Calculated properties

## monoclinic HfO2 [P21/c], Zr on Hf's site next to interstitial Cu, charge -1, atom: Zr with 7 O at 2.12 to 2.30 Å and 1 Cu at 2.58 Å, part of the defect
HSE06 ΔSCF on r²SCAN geometries results
remark: such values missed their lab check, which had only other elements
Zr 3d binding energy minus that of zirconium substituting for hafnium in charge state 0: -1.77 eV

## MgO, complex of Mg-site B and Mg-site Li, charge +1, spin 1/2, about Cs symmetry, nucleus: O with 5 Mg at 2.13 to 2.20 Å, with the most spin
DFT-HSE06 results
remark: HSE06, which gave the structure, may spread the hole too far
PAW-sphere p spin population of the atom: 0.608 electrons

## copper (111) (clean starting surface, added oxygen coverage 9.1 nm⁻²), recoil ejection of CuO from the surface, whole CuO group kicked away from the surface along its normal, ligands shared with neighbours included, 6 Cu-Cu, 1 Cu-O and 2 O-Cu surface bonds, Cu 0.75 Å below the topmost atom, 0.66 nm² slab cell at 0 K
r²SCAN+rVV10 on r²SCAN geometries results
remark: the same calculation in r2SCAN missed its lab check on differences between elements' cohesive energies
E_removal (neutral CuO to infinite separation, unrelaxed): 8.00 eV

## zircon-type ZrSiO4, F at an interstitial site, in the lowest-energy configuration along its migration path
DD-r²SCAN results
remark: a rival form or path lies close; not checked against measurements
V_rel (q = +1, EF = VBM): 8.2 Å^3
trace of the relaxation volume tensor for q = +1, EF at the CBM: 12.5 Å^3

## gaseous SiMe3(NiPr2), name: (diisopropylamino)trimethylsilane
G0W0@ωB97X-D3(BJ)//ωB97X-D3(BJ) results
vertical ionization energy from occupied level 7 (counted from the HOMO, degenerate levels as one): 12.8 eV
vertical ionization energy from occupied level 8 (counted from the HOMO, degenerate levels as one): 13.4 eV
vertical ionization energy from occupied level 9 (counted from the HOMO, degenerate levels as one): 13.6 eV
vertical ionization energy from occupied level 10 (counted from the HOMO, degenerate levels as one): 14.2 eV
vertical ionization energy from occupied level 11 (counted from the HOMO, degenerate levels as one): 14.4 eV
vertical ionization energy from occupied level 12 (counted from the HOMO, degenerate levels as one): 14.8 eV

## amorphous 1:1:2 indium-gallium-zinc oxide, Ga atom (bonded to 4 O; 3.34 Å from the defect) (the higher in coupling of 2 such) at an O vacancy (charge +2; the missing O was bonded to 2 In and 1 Ga; nearest metals In at 2.3 Å, In at 2.3 Å, Ga at 3.2 Å, Ga at 3.3 Å and Ga at 3.3 Å)
LAK on r²SCAN geometries results
remark: such values missed their lab check; a learned potential made the glass; includes a lasting rearrangement of the glass
⁷¹Ga NMR quadrupolar coupling parameter C_Q: 12.9 MHz

## beta-Ga2O3 [C2/m], Hf on Ga's site next to Mg on Ga's site, charge +1, spin 1/2, on the Ga site with 6 O at a mean 2.00 Å and the Ga site with 6 O at a mean 2.00 Å, about C1 symmetry, nucleus: Ga with 4 O at 1.81 to 1.92 Å, 1.92 Å from the atom with the most spin
r²SCAN on HSE06 geometries results
⁶⁹Ga nuclear quadrupole coupling eQV_zz/h: 29.5 MHz
spin-up minus spin-down electron count in the atom's Voronoi cell: -0.006 electrons

## α-quartz SiO2(10-10) with 7.6 vicinal silanols per nm², O atom (bonded to O and Si of the surface) of adsorbed atomic O, surface concentration Γ = 0.76 nm⁻²
r²SCAN ΔSCF on r²SCAN+rVV10 geometries results
remark: not checked against measurements; at best metastable, as a reacted form is lower; a bond of the surface opens; less sure, as electrons probably drifted into a level that the hole pulls down
O 1s XPS peak shift in binding energy, referenced to O with 2 bonded H neighbours in H2O vapour: -0.71 eV
final-state effect on the O 1s core-electron binding energy shift from O bonded to 2 H in gaseous H2O: -2.95 eV

## gaseous MoO2((CH3)3CNH)(acac), acac: acetylacetonate
ωB97X-D3(BJ) results
dipole moment: 5.43 D

## aqueous [Ce(H2PO4)2(H2O)6]⁺ ion, square antiprismatic, doublet, ligand bound by 2 phosphoryl O, protonated at phosphoryl O ×4; ligand, in any protonation state: phosphate
B3LYP-D4/C-PCM with no outer waters results
O–H bond length of the H with the most positive partial charge: 0.973 angstrom
ZPVE: 577.3 kJ/mol
CN(Ce): 8

## the transition state of the gas-phase protolysis MoCl2F4 + HCl → MoCl3F3 + HF, singlet path
ωB97X-D3(BJ) results
Mo-F distance (breaking bond): 2.09 angstrom
breaking-bond Mo-F MBO: 0.52
H-Cl distance (breaking bond): 1.45 angstrom
breaking-bond H-Cl MBO: 0.60
forming Mo–Cl bond length: 2.72 angstrom
Mayer bond order (MBO) of the Mo–Cl bond being formed: 0.61

## gas-phase dissociative electron attachment e⁻ + Cu(nacnac)(SMe2) → Cu(SMe2) + nacnac⁻, nacnac: N,N'-dimethyl-2,4-pentanediiminato
B2GP-PLYP-D3(BJ)//ωB97X-D3(BJ) results
remark: not checked against measurements
thermodynamic threshold energy at 0 K: 2.49 eV